Computed values

quartz (O2Si) [P3_221, trigonal], (0001) facet, film thickness 9.1 Å by PET-OMAD-S (machine-learned potential) => surface formation energy 2.3 J m⁻²; vs lab value: O2Si (quartz, P3121): mean surface energy = 0.78 J/m² (powder)